Calculated properties

Task: estimate the Stillinger-Weber (force field) result for triclinic Cd₆S₂SeTe₃ [P1].
Answer: softest optical mode frequency at q = 0 (negative if unstable) 64.32 cm-1

Task: estimate the DFT (r2SCAN) result for orthorhombic Al₃As₃In₂P₂ [Imm2].
Answer: softest optical mode frequency at q = 0 (negative if unstable) 56.37 cm-1, average high-frequency dielectric constant 8.899 and polarization-averaged long-wavelength refractive index 2.983

Q: What does hybrid DFT (HSE06) give for tetragonal AlMo [P4/mmm]?
A: The softest optical mode frequency at q = 0 (negative if unstable) is 197.5 cm-1.

Q: What does DFT (r2SCAN) give for cubic BaFeO₃ [Pm3̄m] (under biaxial strain of -0.75% in the (001) plane)?
A: The softest optical mode frequency at q = 0 (negative if unstable) is -76.74 cm-1.